Simulation summary

YPdSn (space group P$\bar{6}$2m, hexagonal) by r2SCAN -> nearest neighbours (Pd–Sn) 2.78 Å, nearest neighbours (Y–Pd) 3.03 Å
Ba$_3$MgTe$_2$O$_9$ (space group P$\bar{3}$m1, trigonal) by r2SCAN -> nearest neighbours (Te–O) 1.96 Å, nearest neighbours (Mg–O) 2.14 Å, nearest neighbours (Ba–O) 2.91 Å
CaEu$_2$(BO$_3$)$_2$ (space group C2/m, monoclinic) by r2SCAN -> nearest neighbours (B–O) 1.37 Å, nearest neighbours (Ca–O) 2.30 Å, nearest neighbours (Eu–O) 2.59 Å
Cs$_3$RbZn$_2$Cl$_8$ (space group P$\bar{3}$m1, trigonal) by r2SCAN+rVV10 -> nearest neighbours (Zn–Cl) 2.20 Å, nearest neighbours (Rb–Cl) 3.04 Å, nearest neighbours (Cs–Cl) 3.28 Å
CsAgHgCl$_4$ (space group P2$_1$/m, monoclinic) by r2SCAN+rVV10 -> nearest neighbours (Hg–Cl) 2.42 Å, nearest neighbours (Ag–Cl) 2.61 Å, nearest neighbours (Cs–Cl) 3.38 Å
alpha-LiBO$_2$ by r2SCAN -> nearest neighbours (B–O) 1.32 Å, nearest neighbours (Li–O) 1.93 Å
ZrSnTe4 (space group Cmc21) by r2SCAN+rVV10 -> nearest neighbours (Te–Te) 2.73 Å, nearest neighbours (Sn–Te) 2.83 Å, nearest neighbours (Zr–Te) 2.99 Å
Y$_2$Ni$_3$Ir (space group R$\bar{3}$m, rhombohedral) by r2SCAN -> nearest neighbours (Ni–Ni) 2.52 Å, nearest neighbours (Ni–Ir) 2.59 Å, nearest neighbours (Y–Ir) 2.97 Å